Simulation summary

r²SCAN-L predicts that TiCuB in #166 has an energy of formation of -0.42 eV/atom.
DFT (PBEsol) gives Cu2HgGeSe3Te in Cm a calculated band gap of 0.00 eV.